First-principles data

r²SCAN on HSE06 geometries predicts that Ga on C's site in C (Fd-3m) (charge +1, spin 1, about C3v symmetry) (remark: such values missed their lab check; probably depends on the cell's size; not corrected for spin contamination) has a spin-spin contribution to the zero-field splitting D of 1005 MHz and an absolute value of the rhombic ZFS parameter E (spin-spin part) of 0.00 MHz.
DD-PBE0 on HSE06 geometries gives the Ga_{In}-N_{O} associate in bixbyite diindium trioxide (#206) (defect charge +3, spin quantum number 1, In lattice site coordinated to 6 O, ⟨d⟩ = 2.19 Å, point symmetry approx. C1) (remark: such values missed their lab check; the ground state is unsure; not corrected for spin contamination) a spin-spin contribution to the zero-field splitting D of 32655 MHz and an absolute value of the rhombic ZFS parameter E (spin-spin part) of 189 MHz.
HSE06 hybrid DFT predicts that Mg on Si's site next to Sc on Si's site in 4H-SiC (P63mc) (4H polytype, charge 0, spin 3/2, on the hexagonal site of Si and the quasi-cubic site of Si, about Cs symmetry) (remark: such values missed their lab check; the ground state is unsure; not corrected for spin contamination; values under 150 MHz may be the supercell's; D's sign means little) has a spin-spin contribution to the zero-field splitting D of -246 MHz and an absolute value of the rhombic ZFS parameter E (spin-spin part) of 81 MHz.